Within DFT-r2SCAN, Ag15In4Sb (P4/mmm, #123) is found to have a unscreened plasma energy of free electrons of 6.81 eV, a least unscreened plasma energy over polarisations of 6.05 eV, a plasmonic quality −ε1/ε2 at 633 nm of 2.2, a sunlight absorbed by an opaque piece of 18 %, a daylight through a 10 nm film of 37 % and a width of hyperbolic range of 0.00 eV.
Within DFT-r2SCAN, MgHgS2 (Cm, #8) is found to have an electron mass (along b) of 0.19 m_e, an electron mass (along c) of 0.22 m_e and an electron mass (normal to the bc plane) of 0.24 m_e.
Zr3InN (R-3c, #167) was studied in DFT-r2SCAN, where its permittivity at 633 nm (ε1) equals 7.1 and its permittivity at 633 nm (ε2) equals 16.
LaMg2Ga2 (I4/mmm, #139) was studied in DFT-r2SCAN, where its width of hyperbolic range equals 0.00 eV and its mean interband ε2 from 800 to 2500 nm equals 38.
Within DFT-r2SCAN, Y2RuGa2 (C2/m, #12) is found to have a volume of 21.1 Å³/atom.
Y2NbRh3 (R-3m, #166) was studied in DFT-r2SCAN, where its field gradient Vzz (Y) equals 3.67 ×10²¹ V/m², its field gradient's asymmetry (Y) equals 0.00, its field gradient Vzz (Nb) equals -4.31 ×10²¹ V/m², its field gradient's asymmetry (Nb) equals 0.00, its quadrupole coupling size (Nb) equals 33.3 MHz and its highest NQR line (Nb) equals 5.56 MHz.
Within DFT-r2SCAN, TiTa2W (Fm-3m, #225) is found to have a plasma frequency of 5.66 eV, a rms Fermi velocity of 4.40 ×10⁵ m/s and a resistivity times mean free path of 7.47 ×10⁻¹⁶ Ω m².
Cs2PaW3O12 (R-3m) was studied in DFT-r2SCAN, where its colour CIELAB (L*) equals 44, its colour CIELAB (a*) equals -1, its colour CIELAB (b*) equals -7 and its colour CIELAB (C*) equals 7.
Within DFT-HSE06, Tl2ReI2Cl4 (C2/m, #12) is found to have a calculated band gap of 2.40 eV.
Ba2MgPd4Ge3 (P-4m2) was studied in DFT-r2SCAN, where its reflectance (450 nm) equals 36 %, its reflectance (550 nm) equals 54 %, its reflectance (633 nm) equals 58 % and its reflectance (650 nm) equals 59 %.
NaMoF6 (C2/m) was studied in r2SCAN+U, where its hole mass (along a) equals 28 m_e.
IrPd3Pt4 (I4/mmm, #139) was studied in DFT-r2SCAN, where its states at the Fermi level equals 1.55 per eV per atom.
Y2RhSi (Amm2, #38) was studied in DFT-r2SCAN, where its energy of formation equals -0.89 eV/atom.
Within DFT-r2SCAN, Mg2CuAu5 (Pbam, #55) is found to have a plasma frequency of 6.96 eV, a rms Fermi velocity of 10.3 ×10⁵ m/s, a resistivity times mean free path of 11.0 ×10⁻¹⁶ Ω m², a lowest plasma frequency of 6.86 eV, a highest plasma frequency of 7.06 eV and a resistivity times mean free path along best axis of 10.8 ×10⁻¹⁶ Ω m².
Within r2SCAN+U, SrCr(AsO4)2 (C2/m) is found to have an electron density of states mass of 5.8 m_e, an effective density of conduction states at 300 K of 3.5e+20 per cm³, a distance to the next conduction band of its spin of 1.90 eV, a hole mass of 5.3 m_e, a hole density of states mass of 4.5 m_e and an effective density of valence states at 300 K of 2.4e+20 per cm³.
Within DFT-HSE06, PbVF6 (P-1, #2) is found to have a calculated band gap of 2.96 eV.